Crystal  Case  Functional  Remark  Result
neutral V atom interacting with a neutral Ir atom in vacuum  pair energy minus the sum of the isolated-atom energies, lowest state found  scalar-relativistic CCSD(T)  not checked against measurements; lacks spin-orbit coupling, which matters here; less sure, as one determinant describes the pair poorly  V(r = 1.8 Å) -3.419 eV
water attack in the aqueous phase that breaks the Si–Si bond of SiF2-Si on a (100)-type edge of a ten-atom silicon cage passivated with hydrogen  associative pathway in pure water, 3 extra explicit H2O  PBE0-D3(BJ)/SMD//B3LYP-D4  this method missed its lab check  Gibbs energy of activation at 25 °C taken as the largest increase from the reactants or any preceding minimum 56.6 kJ mol⁻¹; lg(k/s⁻¹) per bond from Eyring theory in pure H2O at 25 °C 2.9
the reactant complex of the gas-phase addition WO2Cl2 + NH3 → W(NH2O)(OH)Cl2  singlet  PBE0-D3(BJ)//ωB97X-D3(BJ)  not checked against measurements; strong spin-orbit coupling is left out  enthalpy relative to the separated reactants at 298 K -81.7 kJ mol⁻¹
the aqueous cleavage of the Si-Si bond of Si(SiH3)(CH3)(OH)-SiH3 (a cluster model of silicon with carbon) by HF2⁻  3 further explicit waters, etchant at 1 mol/L, associative path  ωB97M-V/SMD//B3LYP-D4  this method missed its lab check  contribution of the gas-phase electronic energy to Δ‡G at T = 25 °C -84.7 kJ mol⁻¹; contribution of implicit solvation to the free energy of activation at 25 °C 88.5 kJ mol⁻¹; zero-point energy contribution to the Gibbs free energy of activation at 25 °C 6.7 kJ mol⁻¹; thermal enthalpy contribution to the Gibbs free energy of activation at 25 °C 0.1 kJ mol⁻¹; activation entropy term −TΔS‡ at 25 °C 52.7 kJ mol⁻¹
aqueous-phase reaction of HF and H3O⁺ with the Si cluster model SiH(SiH3)2-SiH3 that breaks the Si–Si bond  microsolvated by 3 additional H2O, c(preassociated etchant) = 1 mol/L, associative path  ωB97M-V/C-PCM//B3LYP-D4  this method missed its lab check  Gibbs energy of activation at 25 °C taken as the largest increase from the reactants or any preceding minimum 174.1 kJ mol⁻¹; log10 of the per-bond transition state theory rate in s⁻¹ at 25 °C with 1 M preformed etchant complex -17.7
isolated TiO2(112) slab of 8 cation layers cleaved from bulk anatase (I41/amd)  clean surface  r²SCAN+rVV10  not checked against measurements  average metal–oxygen bond distance for surface O bonded to 2 cations 1.84 Å; ⟨q_Bader⟩ of surface O_2c -1.08 e; average metal–oxygen bond distance for surface O bonded to 3 cations 1.95 Å; ⟨q_Bader⟩ of surface O_3c -1.14 e
hydrogen interstitial defect in a-Ga-Zn-O, Ga/Zn = 5/1  q = -1, H–Ga = 1.55 Å, nearest O at 2.35 Å from H  r²SCAN  a learned potential made the glass; this method's wavenumbers just missed their lab check  highest-frequency H vibrational mode (harmonic) 1967 cm-1; Bader net charge on hydrogen -0.41 e
Mn adatom on free-standing 1H-MoSe2 monolayer with a MoSe_3 vacancy cut from the upper face, one Mo removed with three of its Se neighbours  at its adsorption site for approach from above  r²SCAN+rVV10  this method missed its lab check  atom height above the monolayer mid-plane -0.11 Å